Calculated properties

DFT (LDA) run on polar orthorhombic (Pca21) Hf0.5Zr0.5O2 with Ge on 6.25% of the cation sites, stress-free, one quasi-random Hf15Zr15Ge2O64 cell (remark: not checked against measurements; uncertain, as one strain is very soft) finished: isotropic aggregate bulk modulus, (K_V + K_R)/2 = 215 GPa, polycrystalline shear modulus in the Hill approximation = 104 GPa
r²SCAN+rVV10 run on monoclinic P21/c Hf0.5Zr0.5O2 doped with 12.5% Sn on the cation sites, zero external stress, random alloy modelled by one Hf14Zr14Sn4O64 SQS (remark: not checked against measurements) finished: isotropic aggregate bulk modulus, (K_V + K_R)/2 = 174 GPa, polycrystalline shear modulus in the Hill approximation = 90 GPa
DFT-HSE06 run on La,Y-codoped polar orthorhombic (Pca2_1) ZrO2 with La on 6.25% and Y on 6.25% of the cation sites and compensating vacancies on 3.12% of the O sites, zero external stress, random alloy modelled by one Zr28La2Y2O62 SQS (remark: not checked against measurements; the polar phase is strongly distorted) finished: isotropic aggregate bulk modulus, (K_V + K_R)/2 = 197 GPa, polycrystalline shear modulus in the Hill approximation = 79 GPa
DFT (LDA) run on orthorhombic Pca2_1 HfO2 doped with Sn on 3.12% of the cation sites, with uncompensated vacancies on 1.56% of the O sites, zero external stress, random alloy modelled by one Hf31SnO63 SQS (remark: not checked against measurements) finished: isotropic aggregate bulk modulus, (K_V + K_R)/2 = 222 GPa, polycrystalline shear modulus in the Hill approximation = 114 GPa
r²SCAN+rVV10 run on polar orthorhombic (Pca21) HfO2 with Lu on 6.25% of the cation sites and Ta on 6.25% of the cation sites, zero external stress, random alloy modelled by one Hf28Lu2Ta2O64 SQS (remark: not checked against measurements) finished: isotropic aggregate bulk modulus, (K_V + K_R)/2 = 225 GPa, polycrystalline shear modulus in the Hill approximation = 119 GPa
DFT (LDA) run on La,Ce-codoped polar orthorhombic (Pca2_1) Hf0.5Zr0.5O2 with La on 12.5% and Ce on 6.25% of the cation sites and compensating vacancies on 3.12% of the O sites, zero external stress, random alloy modelled by one Hf13Zr13La4Ce2O62 SQS (remark: not checked against measurements; the polar phase is strongly distorted) finished: isotropic aggregate bulk modulus, (K_V + K_R)/2 = 217 GPa, polycrystalline shear modulus in the Hill approximation = 91 GPa
DFT-r2SCAN run on Gd,Ge-codoped polar orthorhombic (Pca2_1) Hf0.5Zr0.5O2 with Gd on 12.5% and Ge on 6.25% of the cation sites and compensating vacancies on 3.12% of the O sites, zero external stress, random alloy modelled by one Hf13Zr13Gd4Ge2O62 SQS (remark: not checked against measurements) finished: isotropic aggregate bulk modulus, (K_V + K_R)/2 = 192 GPa, polycrystalline shear modulus in the Hill approximation = 81 GPa
DFT-HSE06 run on HfO2:Al (Pca2₁, Al on 12.5% of cation sites, 3.12% of O sites vacant for charge balance), dopants filling adjacent (010) cation planes in turn, unstrained Hf28Al4O62 supercell (remark: not checked against measurements) finished: isotropic aggregate bulk modulus, (K_V + K_R)/2 = 191 GPa, polycrystalline shear modulus in the Hill approximation = 97 GPa